DFT results

Task: estimate the r2SCAN result for MoNbTi₂ (space group Cmcm).
Answer: electric field gradient (EFG) Vzz at titanium nuclei -1.88 ×10²¹ V/m², EFG asymmetry parameter η at the Ti site 0.25, Ti NQCC (absolute value) 11.2 MHz, highest nuclear quadrupole resonance frequency of titanium 2.39 MHz, electric field gradient (EFG) Vzz at niobium nuclei -5.20 ×10²¹ V/m² and EFG asymmetry parameter η at the Nb site 0.55

Q: What does r2SCAN give for TbPO₄ (space group P2₁/c)?
A: The electric field gradient (EFG) Vzz at phosphorus nuclei is -1.07 ×10²¹ V/m² and the EFG asymmetry parameter η at the P site is 0.43.